Calculated properties

HSE06 hybrid DFT gives Co2Pt(100) (C2/m) (3.9 Å thin film) a work function of 4.37 eV.